PBEsol+SOC predicts that B2 AuZn [Pm-3m] (-1.2% biaxial strain in the (001) plane) has an average DOS within approximately ±0.2 eV of the Fermi level of 0.236 states/eV per atom and a Fermi-surface average of vF of 14.88 10⁵ m/s.
vdW-DF-C09 predicts that rhombohedral PbSiAs2 [R3m, rhombohedral] has an average DOS within approximately ±0.2 eV of the Fermi level of 0.152 states/eV per atom and a Fermi-surface average of vF of 3.739 10⁵ m/s.
RPBE gives VW2 [Fmmm] (+1.6% biaxial strain in the (001) plane) an average DOS within approximately ±0.2 eV of the Fermi level of 0.593 states/eV per atom, a Fermi-surface average of vF of 5.721 10⁵ m/s, an E_strain of 9.769 meV per atom and a mean in-plane stress (negative in compression) of 6.298 GPa.
DFT (PBEsol) predicts that MnFeCo6 [P4/mmm] (remark: doubtful) has an average DOS within approximately ±0.2 eV of the Fermi level of 1.244 states/eV per atom, a spin polarization around the Fermi energy of -45.45 % and a highest spin moment of any atom of 2.520 μB.
As measured, FePd (CuAuI type, P4/mmm) has an ordered moment of 2.85 μB (for Fe). r2SCAN+rVV10 predicts that cubic FePd [Pm-3m, cubic] (remark: not the ground state) has an average DOS within approximately ±0.2 eV of the Fermi level of 1.088 states/eV per atom, a Fermi-surface average of vF of 3.475 10⁵ m/s, a spin polarization around the Fermi energy of -72.86 % and a highest spin moment of any atom of 3.321 μB.
WC gives Mn2FeNi [P4/mmm] (+1.5% biaxial strain in the (100) plane) (remark: doubtful) an average DOS within approximately ±0.2 eV of the Fermi level of 1.418 states/eV per atom and a Fermi-surface average of vF of 2.580 10⁵ m/s.
r2SCAN meta-GGA predicts that tetragonal Ru3NbTa2 [P4/mmm, tetragonal] has an average DOS within approximately ±0.2 eV of the Fermi level of 0.659 states/eV per atom.
DFT (PBE) gives tetragonal FeRuSi2 [P4/mmm, tetragonal] (at 6 GPa) an average DOS within approximately ±0.2 eV of the Fermi level of 0.270 states/eV per atom and a Fermi-surface average of vF of 3.068 10⁵ m/s.